First-principles data

| crystal | system | theory | remark | change in slab spin moment due to the molecular overlayer (ferromagnetic state) [μB per molecule] |
|---|---|---|---|---|
| pristine (0001) facet of Co | ordered monolayer of the phosphonic acid C11H25O4P (R-PO(OH)2 → RPO3H* + ½ H2, R = 11-hydroxyundecyl), molecular coverage 3.17 nm⁻², 1 per periodic cell | rev-vdW-DF2 | not checked against measurements; uncertain by about 0.2 μB | 0.1 |